First-principles data

Q: What does r2SCAN give for Cu on Zr's site in monoclinic ZrO2 (P21/c) (charge -3)?
A: The net Bader charge of one zirconium atom located 4.1 Å from the centre of the defect is 2.63 e.